First-principles data

Calculations on the fluorine interstitial (Fᵢ) in GaP (gallium(III) phosphide) (charge -1, no free-carrier scattering, 1e20 defects/cm³) with HSE06 (partly with r2SCAN force constants) + T-matrix and Boltzmann transport (remark: the same calculation in r2SCAN missed its lab check on dopants that give free carriers; the defect's scattering is probably a little low) yield a κL (300 K, massless defect, IFC perturbation only) of 51.6 W/(m·K).